Formula; Case; Method; Remark; Result
amorphous oxide of In and Zn in the atomic ratio 1:3; "In atom (with a share of the trapped electrons; neighbours O at 2.12, 2.17, 2.19 and 2.29 Å; nearest metal In at 2.88 Å; 2.2 Å from the defect) at an O vacancy holding one H (charge -1; as H on metal; the missing O was bonded to 2 In and 1 Zn; nearest metals Zn at 1.9 Å, In at 2.1 Å, In at 2.2 Å, Zn at 2.6 Å and Zn at 2.9 Å)"; LAK ΔSCF on r²SCAN geometries; "not checked against measurements; a learned potential made the glass; it may ionize in a larger cell; metals trap two of the electrons, and in HSE06 such forms are almost never as stable as charge +1; without the cell's charged background, about 0.2 eV higher per unit of positive charge"; ΔE_B(In 3d) with respect to the pristine-film In average -0.67 eV
a-Al₂O₃/a-In₃GaZn₂O₈ stack; "In atom (bonded to 5 O at 2.08 to 2.24 Å; 2.5 Å from the defect's centre; 7.0 Å into the amorphous In3GaZn2O8 from the other interface) at an O vacancy with added 2 H (charge +4; 6.8 Å into the amorphous In3GaZn2O8 from the interface) in a stack"; PBEsol ΔSCF on HSE06 geometries; "atoms' shifts narrowly missed their lab check; one small model of the interface; includes a wider rearrangement of the stack; an unsure alignment; the passivant doesn't stay bonded at the defect; the defect has rebonded away from its first site"; "E_B − ⟨E_B⟩ for In 3d (average taken inside the amorphous In₃GaZn₂O₈ without the defect) 0.85 eV; initial-state part of ΔE_B(In 3d) w.r.t. the mean E_B of interior sites in amorphous In₃GaZn₂O₈ with the defect absent 0.87 eV; final-state shift ΔE_FS(In 3d) vs. the mean line inside a-In₃GaZn₂O₈ without the defect -0.02 eV"